The (101) surface of Al3Ru2Mg in P4/mmm (slab thickness = 11.7 Å) was studied in HSE06, where its WF equals 3.8 eV.
Within PBEsol, the (010) surface of Hf2S3 in C2/m (slab thickness = 10.6 Å) is found to have a WF of 4.1 eV.